Q: What does PBE+D3(BJ) give for substitutional gold on the cadmium site (site 7 of 8) in Cd₈SSe₄Te₃ (P3m1) (12.5% Au-doped) (remark: doubtful)?
A: The cell spin magnetic moment is 0.138 Bohr magnetons and the largest on-site spin moment is 0.036 Bohr magnetons.

Task: estimate the DFT (LDA) result for Hg substituting for In in zinc-blende InP (F-43m) (1 in 16) (remark: doubtful: it includes the strain energy of another functional's geometry).
Answer: substitutional energy 1.22 eV

Task: estimate the DFT-PBE result for the (112̄0) face of HgTiN₂ (P3m1) (6.9 Å thick).
Answer: conduction band minimum below the vacuum level 3.12 eV

Task: estimate the DFT-PBE result for Y₃LuAl₂O₉ (P31m).
Answer: atomic volume 12.9 A^3/atom

Q: What does PBE+D3(BJ) give for a neutral tellurium vacancy in Ga₂TeSe (P6̄m2) (32-atom supercell, referenced to the pure elements)?
A: The E_f is 2.21 eV.

Task: estimate the DFT (LDA) result for the (100) face of orthorhombic NiGe (Pnma) (10.8 Å thick).
Answer: average DOS within approximately ±0.2 eV of the Fermi level 0.462 states/eV per atom

Task: estimate the r²SCAN+rVV10 result for P substituting for Se in a sheet of NbSSe (14.3% P) (remark: doubtful).
Answer: E_vac − EF 5.99 eV

Q: What does optB86b-vdW give for a sheet of Mo3Se5Te (Cm) (2 layers) (remark: doubtful)?
A: The conduction band minimum below the vacuum level is 3.88 eV.

Task: estimate the DFT-PBE result for Zr2SnGeO8 (I-42m).
Answer: atomic volume 11.3 A^3/atom

Task: estimate the PET-OMat-S (machine-learned potential) result for the (010) face of YScInN₃ (Imm2) (9.4 Å thick).
Answer: surface energy γ 0.84 J m-2

Q: What does DFT-PBEsol give for substitutional lead on the antimony site in a sheet of InSbTe₃ (14.3% Pb-doped) (remark: doubtful)?
A: The E_vac − EF is 4.88 eV.

Task: estimate the vdW-DF2 result for substitutional aluminum on the tin site (site 1 of 2) in MgCdSn₂O₆ (R3) (1 in every 8 substituted).
Answer: cell spin magnetic moment 1 Bohr magnetons and largest on-site spin moment 0.108 Bohr magnetons

Task: estimate the DFT-r2SCAN result for the (010) face of NbW₂Mo₂ (Cm) (9.0 Å thick).
Answer: E_vac − EF 4.61 eV

Q: What does PW91 give for the (101) surface of RuNiSi4 (P4/mmm) (12.7 Å film) (remark: doubtful: it includes the strain energy of another functional's geometry)?
A: The surface energy γ is 0.95 J m-2.

Task: estimate the r²SCAN+rVV10 result for GeSi2N4 (R3m) (remark: doubtful: it includes the strain energy of another functional's geometry).
Answer: heat of formation -0.83 eV atom⁻¹

In the lab, Cu2O (Pn-3m) shows a = 4.26 Å (cubic).
Q: What does DFT-r2SCAN give for Cu2O (Pn-3m)?
A: The lattice parameter a is 4.246 Å.

Q: What does PET-MAD-S 1.6 (machine-learned potential) give for K₂NiF₆ (Fm3̄m)?
A: The atomic volume is 14.5 A^3/atom.

Q: What does MACE-MPA-0 (machine-learned potential) give for Ti2RuAl (P4/mmm)?
A: The elastic stiffness c44 is 69.19 GPa, the Poisson's ratio from the Hill-averaged bulk and shear moduli is 0.333, the longitudinal sound velocity vl (polycrystalline) is 5.549 km/s, the transverse elastic wave velocity in the polycrystal is 2.775 km/s and the θD^el is 374.6 K.

Task: estimate the DFT (LDA) result for the (112̄0) face of wurtzite MgTe (6.8 Å thick) (remark: doubtful: it includes the strain energy of another functional's geometry).
Answer: surface energy γ 0.45 J m-2

Q: What does DFT-PBEsol give for the (11-20) surface of AlYO3 (P3m1) (5.0 Å film)?
A: The theoretical minimum direct band gap is 3.545 eV.

In the lab, LiF (Fm-3m) shows an ionisation energy of 12 eV (photoemission threshold, Eg + Ea).
Task: estimate the rSCAN result for the (001) surface of LiF (Fm-3m) (16.0 Å film).
Answer: ionization potential (IP) 8.18 eV

Q: What does DFT-PBEsol give for the (112̄0) face of SrLa (P6̄m2) (9.6 Å thick)?
A: The average nearest-neighbour interatomic distance is 3.592 Å, the geometric slab thickness excluding atomic radii is 8.509 Å and the minimum atomic pair distance r_min is 3.324 Å.

Q: What does MACE-MPA-0+D3(BJ) (machine-learned potential) give for Bi₂SeSCl₂ (Pmc2₁) (remark: doubtful: it relaxed to a cell whose proportions differ from the given one's by over 8%)?
A: The heat of formation is -0.82 eV atom⁻¹.

Experimentally, bulk Sn3N4 (γ, spinel, Fd-3m) has a band gap of 1.55 eV.
Q: What does DFT (LDA) give for the (0001) surface of β-Sn3N4 (P63/m) (8.6 Å film) (remark: doubtful: the gap is so narrow that the bands may be crossed or inverted)?
A: The theoretical minimum direct band gap is 0.022 eV.